Compound & Space group & Method & Remark & Enthalpy of mixing ΔH_mix from the C2/m end members CaV2O6 and CaNb2O6 [meV per atom] \\
\hline
CaNbVO6 & Cm & rSCAN & doubtful: it includes the strain energy of another functional's geometry & 15.57 \\